Calculations on ZnSnAs2 (space group Pmm2, orthorhombic) with DFT (LDA) (remark: doubtful: it includes the strain energy of another functional's geometry) yield a ΔE relative to the I-42d configuration of 2.635 meV per atom.
Calculations on LiAlO2 (space group Cm, monoclinic) with MS2 (remark: doubtful: it includes the strain energy of another functional's geometry) yield a ΔE relative to the I-42d configuration of 108.9 meV per atom.